First-principles data

Task: estimate the ωB97M-V/SMD//B3LYP-D4 result for Si(CF3)(OH)2-OSiH3 dissolved in water (initial state, bond at the dash not yet attacked).
Answer: Wiberg index of the scissile Si–O bond to the leaving group 0.76, intrinsic atomic orbital (IAO) charge on the Si center 1.84 e, net atomic charge of the leaving O from IAO population analysis -1.01 e, highest occupied orbital eigenvalue ε_H -11.307 eV and E_LUMO (possibly a diffuse state) 0.701 eV

Q: What does ωB97M-V/SMD//B3LYP-D4 give for the transition state in the aqueous cleavage of the Si-O bond of Si(CH3)2-O in the ring Si(CH3)2O(SiH2O)3 (a cluster model of a low-k organosilicate) by HF with H3O⁺ (3 further explicit waters, etchant at 1 mol/L, its parts already together, direct path with no adduct; at this point: Si-F forms, Si-O breaks and 3 H transfers)?
A: The Wiberg index of the scissile Si–O bond to the leaving group is 0.39, the intrinsic atomic orbital (IAO) charge on the Si center is 1.68 e, the net atomic charge of the leaving O from IAO population analysis is -0.94 e and the Wiberg bond order of the Si–F bond being formed is 0.36.

Task: estimate the ωB97M-V/SMD//B3LYP-D4 result for the second transition state of Si-O bond breaking during aqueous etching of SiO2 with H3PO4 (modeled by the Si(OSiH3)F2-OSiH3 cluster) (2 further explicit waters, etchant at 1 mol/L, associative path; at this point: H transfer).
Answer: Wiberg index of the scissile Si–O bond to the leaving group 0.47, intrinsic atomic orbital (IAO) charge on the Si center 1.98 e and net atomic charge of the leaving O from IAO population analysis -0.91 e

Task: estimate the ωB97M-V/SMD//B3LYP-D4 result for the second transition state in the aqueous cleavage of the Si-O bond of SiH3-OH by OH⁻ (3 further explicit waters, etchant at 1 mol/L, associative path; at this point: Si-O breaks).
Answer: Wiberg index of the scissile Si–O bond to the leaving group 0.10, intrinsic atomic orbital (IAO) charge on the Si center 1.02 e and net atomic charge of the leaving O from IAO population analysis -0.95 e

Task: estimate the ωB97M-V/SMD//B3LYP-D4 result for the first transition state in the aqueous cleavage of the Si-O bond of Si(OH)2F-OSi(OH)3 (a cluster model of SiO2) by F⁻ (6 further explicit waters, etchant at 1 mol/L, associative path; at this point: Si-F forms).
Answer: Wiberg index of the scissile Si–O bond to the leaving group 0.70, intrinsic atomic orbital (IAO) charge on the Si center 1.96 e, net atomic charge of the leaving O from IAO population analysis -1.03 e and Wiberg bond order of the Si–F bond being formed 0.18

Task: estimate the ωB97M-V/SMD//B3LYP-D4 result for the third transition state in the aqueous cleavage of the Si-O bond of Si(OSi(OH)3)F2-OSi(OH)3 (a cluster model of SiO2) by HF2⁻ (3 further explicit waters, etchant at 1 mol/L, associative path; at this point: H transfer).
Answer: Wiberg index of the scissile Si–O bond to the leaving group 0.41, intrinsic atomic orbital (IAO) charge on the Si center 1.96 e and net atomic charge of the leaving O from IAO population analysis -0.92 e

Q: What does ωB97M-V/SMD//B3LYP-D4 give for transition state 1 in the aqueous-phase Si–O scission of the SiO2 model cluster Si(OH)3-OSi(OH)3 by HF (4 further explicit waters, etchant at 1 mol/L, associative path; at this point: Si-F forms)?
A: The Wiberg index of the scissile Si–O bond to the leaving group is 0.70, the intrinsic atomic orbital (IAO) charge on the Si center is 1.93 e, the net atomic charge of the leaving O from IAO population analysis is -1.02 e and the Wiberg bond order of the Si–F bond being formed is 0.20.

Task: estimate the ωB97M-V/SMD//B3LYP-D4 result for the intermediate in the aqueous cleavage of the Si-O bond of Si(OH)2F-OH by two HF (3 further explicit waters, etchant at 1 mol/L, its parts already together, associative path; at this point: adduct).
Answer: Wiberg index of the scissile Si–O bond to the leaving group 0.42, intrinsic atomic orbital (IAO) charge on the Si center 1.99 e and net atomic charge of the leaving O from IAO population analysis -0.72 e